Within r2SCAN meta-GGA, interstitial Mg at the threading edge (a-type) dislocation in GaN [P63mc] (Burgers vector 1/3⟨11-20⟩, line along [0001], glide plane (1-100), core structure: 5/7 ring, one defect per 10.4 Å of line) is found to have a distance from Mg to its nearest atom (at the core, charge 0) of 2.08 Å, a Löwdin charge of Mg (at the core, charge 0) of 1.61 e, a distance of its best site from the core's centre (charge 0) of 3.7 Å and an excess Voronoi volume of its best site in the clean core (charge 0) of 13.0 %.